Simulation summary

crystal	space group	functional	calculated band gap [eV]
BiZnBaSb	I4/mmm	r²SCAN+SOC	0.00